DFT results

Task: estimate the r2SCAN+rVV10 result for tetragonal NbO₂(100) deposited on tetragonal CdSnAs₂(101).
Answer: interfacial work of separation 0.570 J/m², shortest interatomic distance across the interface 2.27 Å and potential step due to the interface dipole -0.435 eV

Task: estimate the r2SCAN+rVV10 result for trigonal SiO₂(011̄1) deposited on rhombohedral Al₂O₃(011̄2), fit 2.
Answer: interfacial work of separation 1.46 J/m², shortest interatomic distance across the interface 1.56 Å and potential step due to the interface dipole 0.715 eV

Q: What does r2SCAN+rVV10 give for bcc V(110) deposited on cubic ZnAl₂O₄(110) (remark: this method failed a lab check: work of separation)?
A: The interfacial work of separation is 2.48 J/m².

Task: estimate the r2SCAN+rVV10 result for fcc Al(110) deposited on cubic CdTe(110) (remark: this method failed a lab check: work of separation).
Answer: interfacial work of separation 0.638 J/m²

Q: What does r2SCAN+rVV10 give for trigonal SnS₂(0001) deposited on rhombohedral RbTmS₂(101̄4)?
A: The interfacial work of separation is 0.275 J/m², the shortest interatomic distance across the interface is 3.31 Å and the potential step due to the interface dipole is 0.535 eV.

Q: What does r2SCAN+rVV10 give for a two-layer FeTe slab (remark: this method failed a lab check: work of separation)?
A: The work of adhesion is 0.348 J/m².

Q: What does r2SCAN+rVV10 give for trigonal TiTe₂(0001) deposited on rhombohedral AgInO₂(011̄2) (remark: this method failed a lab check: work of separation)?
A: The interfacial work of separation is 0.520 J/m².

Task: estimate the r2SCAN+rVV10 result for SnSe(100) (Pnma) deposited on InSe(0001) (P6₃/mmc).
Answer: interfacial work of separation 0.281 J/m², shortest interatomic distance across the interface 3.42 Å and potential step due to the interface dipole -0.0250 eV

Task: estimate the r2SCAN+rVV10 result for bcc Mo(110) deposited on monoclinic SrNb₂O₆(010) (remark: this method failed a lab check: work of separation).
Answer: interfacial work of separation 1.68 J/m²

Q: What does r2SCAN+rVV10 give for rhombohedral AlF₃(011̄2) deposited on rhombohedral Al₂O₃(011̄2)?
A: The interfacial work of separation is 1.53 J/m², the shortest interatomic distance across the interface is 1.72 Å and the potential step due to the interface dipole is 3.14 eV.

Q: What does r2SCAN+rVV10 give for Fm-3m Al(100) on Fm-3m PbSe(100) (remark: this method failed a lab check: work of separation)?
A: The interfacial work of separation is 0.690 J/m².

Task: estimate the r2SCAN+rVV10 result for cubic FeNi₃(100) deposited on tetragonal RbAlF₄(001) (remark: this method failed a lab check: work of separation).
Answer: interfacial work of separation 0.184 J/m²

Q: What does r2SCAN+rVV10 give for hexagonal Re(101̄0) deposited on tetragonal GeO₂(100) (remark: this method failed a lab check: work of separation)?
A: The interfacial work of separation is 3.61 J/m².

Q: What does r2SCAN+rVV10 give for Imma Zn2SnO4(001) [spinel (100)] on C2/c Ba2ZnO3(010)?
A: The interfacial work of separation is 1.59 J/m², the shortest interatomic distance across the interface is 1.90 Å and the potential step due to the interface dipole is 2.79 eV.

Q: What does r2SCAN+rVV10 give for Fm-3m Ba2MgWO6(111) on P42/mnm SnO2(101), fit 2?
A: The interfacial work of separation is 1.30 J/m², the shortest interatomic distance across the interface is 2.01 Å and the potential step due to the interface dipole is -2.45 eV.

Task: estimate the r2SCAN+rVV10 result for perovskite YScO₃(110) deposited on orthorhombic MgTi₂O₅(110).
Answer: interfacial work of separation 1.66 J/m², shortest interatomic distance across the interface 1.93 Å and potential step due to the interface dipole -1.74 eV